Computed values

InGaZnO$_4$ in a low-density amorphous state at 4.75 g/cm³, O atom (bonded to 1 In, 1 Ga and 1 Zn; 3.21 Å from the defect) at an O vacancy holding one H (charge -1; as H on metal; the missing O was bonded to 1 In and 2 Ga; nearest metals Ga at 1.6 Å, Ga at 1.8 Å, In at 2.3 Å, Zn at 3.2 Å and Zn at 3.2 Å) by HSE06 on r2SCAN geometries (remark: such values missed their lab check; a learned potential made the glass; metals trap two of the electrons, and in HSE06 such forms are almost never as stable as charge +1) → ¹⁷O quadrupole coupling constant (C_Q) 5.50 MHz
amorphous In-Ga-O with In:Ga = 3:1, O atom (bonded to 2 In and 1 Ga at 1.83 to 2.11 Å) (the higher in coupling of 2 such), melt-quench model no. 2, without defects by DFT-r2SCAN (remark: such values missed their lab check; a learned potential made the glass) → ¹⁷O quadrupole coupling constant (C_Q) 5.74 MHz, EFG asymmetry parameter η 0.63
a-In–Ga–Zn–O with cation ratio In:Ga:Zn = 5:1:6, O atom (bonded to 1 In and 3 Zn; 3.10 Å from the defect) at an O vacancy holding one H (charge +1; as H on metal; the missing O was bonded to 2 In and 2 Zn; nearest metals Zn at 2.2 Å, In at 2.2 Å, Zn at 2.6 Å, Zn at 2.6 Å and In at 2.7 Å) by LAK on r2SCAN geometries (remark: such values missed their lab check; a learned potential made the glass) → ¹⁷O quadrupole coupling constant (C_Q) -2.41 MHz